Calculated properties

According to DFT (PBEsol), Al₄NAs₃ (#38) (+1.5% biaxial strain in the (001) plane) has a V/N of 19.3 A^3/atom.